{"formula": "LiBeB14 (lithium beryllium boride)", "sg": "Imma", "xc": "r2SCAN", "B 2p partial density of states at the Fermi level per eV per B atom": 0.15}
{"formula": "intermetallic Ti2VGa", "sg": "P4/mmm", "xc": "r2SCAN", "Ti 3d partial density of states at the Fermi level per eV per Ti atom": 1.34, "V 3d partial density of states at the Fermi level per eV per V atom": 1.22, "Ga 4s partial density of states at the Fermi level per eV per Ga atom": 0.010, "Ga 4p partial density of states at the Fermi level per eV per Ga atom": 0.22}
{"formula": "MgRhGe2 (magnesium rhodium germanide)", "sg": "Cmcm", "xc": "r2SCAN", "Rh 4d partial density of states at the Fermi level per eV per Rh atom": 0.43, "Ge 4s partial density of states at the Fermi level per eV per Ge atom": 0.072, "Ge 4p partial density of states at the Fermi level per eV per Ge atom": 0.29}
{"formula": "intermetallic WNi6Au", "sg": "P4/mmm", "xc": "r2SCAN", "W 5d partial density of states at the Fermi level per eV per W atom": 0.33, "Ni 3d partial density of states at the Fermi level per eV per Ni atom": 0.34, "Au 5d partial density of states at the Fermi level per eV per Au atom": 0.21}
{"formula": "La2MgIr3Sb4 (lanthanum magnesium iridium antimonide)", "sg": "P-4m2", "xc": "r2SCAN", "La 5d partial density of states at the Fermi level per eV per La atom": 0.39, "La 4f partial density of states at the Fermi level per eV per La atom": 0.097, "Ir 5d partial density of states at the Fermi level per eV per Ir atom": 0.38, "Sb 5s partial density of states at the Fermi level per eV per Sb atom": 0.040, "Sb 5p partial density of states at the Fermi level per eV per Sb atom": 0.21}
{"formula": "Sc3Cu2Ga9", "sg": "Immm", "xc": "r2SCAN", "Sc 3d partial density of states at the Fermi level per eV per Sc atom": 0.91, "Cu 3d partial density of states at the Fermi level per eV per Cu atom": 0.12, "Ga 4s partial density of states at the Fermi level per eV per Ga atom": 0.061, "Ga 4p partial density of states at the Fermi level per eV per Ga atom": 0.17}
{"formula": "intermetallic Ba8NiPdAu2", "sg": "P2/m", "xc": "r2SCAN", "Ba 5d partial density of states at the Fermi level per eV per Ba atom": 0.54, "Ni 3d partial density of states at the Fermi level per eV per Ni atom": 0.11, "Pd 4d partial density of states at the Fermi level per eV per Pd atom": 0.038, "Au 5d partial density of states at the Fermi level per eV per Au atom": 0.017}
{"formula": "intermetallic Sr2RhPdAl4", "sg": "Amm2", "xc": "r2SCAN", "Sr 4d partial density of states at the Fermi level per eV per Sr atom": 0.43, "Rh 4d partial density of states at the Fermi level per eV per Rh atom": 0.42, "Pd 4d partial density of states at the Fermi level per eV per Pd atom": 0.14, "Al 3p partial density of states at the Fermi level per eV per Al atom": 0.42}
{"formula": "Cu2PdS4Si", "sg": "I-42m", "xc": "r2SCAN", "Cu 3d partial density of states at the Fermi level per eV per Cu atom": 0.36, "Pd 4d partial density of states at the Fermi level per eV per Pd atom": 0.93, "Si 3p partial density of states at the Fermi level per eV per Si atom": 0.038, "S 3p partial density of states at the Fermi level per eV per S atom": 0.41}
{"formula": "intermetallic ZnGaSn", "sg": "F-43m", "xc": "r2SCAN", "Zn 3d partial density of states at the Fermi level per eV per Zn atom": 0.017, "Ga 4s partial density of states at the Fermi level per eV per Ga atom": 0.17, "Ga 4p partial density of states at the Fermi level per eV per Ga atom": 0.26, "Sn 5s partial density of states at the Fermi level per eV per Sn atom": 0.081, "Sn 5p partial density of states at the Fermi level per eV per Sn atom": 0.44}
{"formula": "intermetallic LaPt3Sn", "sg": "P4mm", "xc": "r2SCAN", "La 5d partial density of states at the Fermi level per eV per La atom": 0.41, "La 4f partial density of states at the Fermi level per eV per La atom": 0.068, "Pt 5d partial density of states at the Fermi level per eV per Pt atom": 0.17, "Sn 5s partial density of states at the Fermi level per eV per Sn atom": 0.055, "Sn 5p partial density of states at the Fermi level per eV per Sn atom": 0.40}
{"formula": "Sc3Se4 (scandium selenide)", "sg": "C2/m", "xc": "r2SCAN", "Sc 3d partial density of states at the Fermi level per eV per Sc atom": 0.69, "Se 4p partial density of states at the Fermi level per eV per Se atom": 0.051}